With r2SCAN, we obtain for a helium interstitial defect (He_i) in Zr4CuN2 in Cmcm a binding energy of one added He atom of -2.63 eV, a volume that one added He atom takes up of 2.5 Å³ and a change of the cell's net moment with one He atom added of 0.00 μB.

Calculations on interstitial He in Sc2C in P-3m1 with r2SCAN (remark: in a cell of 18 atoms) yield a binding energy of one added He atom of -1.04 eV and a volume that one added He atom takes up of 3.0 Å³.

Calculations on a helium interstitial defect (He_i) in Fe5GeB2 in I4/mcm with r2SCAN yield a binding energy of one added He atom of -3.36 eV, a volume that one added He atom takes up of 8.2 Å³ and a change of the cell's net moment with one He atom added of 0.17 μB.

Calculations on a helium interstitial defect (He_i) in TaV5C4 in C2/m with r2SCAN yield a binding energy of one added He atom of -2.95 eV, a volume that one added He atom takes up of 4.3 Å³ and a change of the cell's net moment with one He atom added of 0.00 μB.

With r2SCAN, we obtain for a helium interstitial defect (He_i) in EuMgPd in Pnma a binding energy of one added He atom of -1.35 eV, a volume that one added He atom takes up of 7.7 Å³ and a change of the cell's net moment with one He atom added of 0.04 μB.

Calculations on a helium interstitial defect (He_i) in Pt9Zn2Sb in P4/mmm with r2SCAN yield a binding energy of one added He atom of -3.67 eV, a volume that one added He atom takes up of 10.7 Å³ and a change of the cell's net moment with one He atom added of 0.00 μB.

Calculations on a helium interstitial defect (He_i) in Gd6MnPo2 in P-62m with r2SCAN yield a binding energy of one added He atom of -1.45 eV, a volume that one added He atom takes up of 11.6 Å³ and a change of the cell's net moment with one He atom added of 0.21 μB.

With r2SCAN, we obtain for a helium interstitial defect (He_i) in Ba4Nb14O23 in Cmmm a binding energy of one added He atom of -1.25 eV, a volume that one added He atom takes up of 4.0 Å³ and a change of the cell's net moment with one He atom added of 0.00 μB.

With r2SCAN, we obtain for a helium interstitial defect (He_i) in WRh5 in Cmmm a binding energy of one added He atom of -4.68 eV, a volume that one added He atom takes up of 7.8 Å³ and a change of the cell's net moment with one He atom added of 0.00 μB.

Calculations on interstitial He in NbRh3 in Pm-3m with r2SCAN (remark: in a cell of 16 atoms) yield a binding energy of one added He atom of -4.93 eV and a volume that one added He atom takes up of 7.2 Å³.

Calculations on a helium interstitial defect (He_i) in AgSn2Sb3 in Cc with r2SCAN+rVV10 yield a binding energy of one added He atom of -0.39 eV, a volume that one added He atom takes up of 4.0 Å³ and a change of the cell's net moment with one He atom added of 0.00 μB.

With r2SCAN, we obtain for a helium interstitial defect (He_i) in Ir2Ge5 in C2/c a binding energy of one added He atom of -1.98 eV, a volume that one added He atom takes up of 11.1 Å³ and a change of the cell's net moment with one He atom added of 0.00 μB.